First-principles data

Formula & Symmetry & Case & Theory & D(E) averaged from about 0.4 eV below to about 0.4 eV above EF [states/eV per atom] \\
\hline
CuAuS₂F₂ & P2/m & m/n superlattice, m = 1, n = 1 & DFT (LDA) & 0.482 \\